Computed values

AlCu$_{2}$Ti$_{3}$ in P4/mmm, neutral H at an interstitial site, 24-atom cell, from the pure elements by TM (remark: doubtful: it includes the strain energy of another functional's geometry) -> defect formation energy -0.35 eV
TaW2Mo in Immm, (010) surface, 4.5 Å film by r2SCAN -> γ$_{surf}$ 3.20 J m-2
MoHf$_{2}$Ti$_{2}$C$_{5}$ in R$\bar{3}$m, neutral C vacancy defect (next to 3 Hf and 3 Mo), 40-atom cell, from the pure elements by PET-OMat-S (machine-learned potential) -> defect formation energy 0.29 eV
Pt$_{5}$LaSb in P$\bar{1}$, neutral Sb on the Pt site (site 1 of 5), 42-atom cell by r2SCAN -> mean outward relaxation of the nearest neighbours around the defect 0.062 Å, displacement d$_{max}$ of the most displaced host atom 0.390 Å
ZrMnCu$_{2}$S$_{4}$ in Fmm2, Cd-on-Cu substitution, 1 in 8 by PBEsol -> theoretical largest energy gap near the Fermi level 0.332 eV, theoretical occupied-unoccupied gap 0.022 eV
BiSF, ultrathin sheet by HSEsol (remark: doubtful) -> EA 4.94 eV
MgLa2P2 in P4/mbm by PBEsol -> DOS near E$_{F}$ (about ±0.2 eV) 0.233 states/eV per atom, isotropic shear modulus μ (Hill approximation) 46.76 GPa, VRH-averaged elastic modulus E 115.6 GPa, elastic constant C$_{11}$ 116.7 GPa, elastic constant C$_{12}$ 36.42 GPa, elastic constant C$_{13}$ 52.67 GPa
Ga$_{3}$Co$_{2}$La$_{3}$ in C2/m by HSE06 (remark: doubtful: it includes the strain energy of another functional's geometry) -> ΔH$_{f}$ -0.37 eV atom⁻¹